[r2SCAN] monoclinic Ge1 La8 Sn2 in C2/m: ΔEf = -0.55 eV per atom